Crystal, Space group, Method, Result
Na3AuIn3O8, C2/m, r2SCAN meta-GGA, electron density of states mass 1.3 m_e; effective density of conduction states at 300 K 3.5e+19 per cm³; distance to the next conduction band of its spin 0.73 eV; hole mass 4.5 m_e; hole density of states mass 7.9 m_e; effective density of valence states at 300 K 5.6e+20 per cm³
ordered Cs0.5Rb1.5NpS3, C2/m, r²SCAN+rVV10, formation energy -1.68 eV per atom
Pb2CdTeO6, C2/c, r2SCAN meta-GGA, nearest neighbours (Te–O) 1.93 Å; nearest neighbours (Cd–O) 2.27 Å; nearest neighbours (Pb–O) 2.46 Å
PrMnSi, P4/nmm, r2SCAN meta-GGA, shear modulus 51.2 GPa; Young's modulus 124 GPa; Poisson ratio 0.21; density 5.78 g/cm³; hydrostatic bulk modulus 72.2 GPa; universal anisotropy index 0.31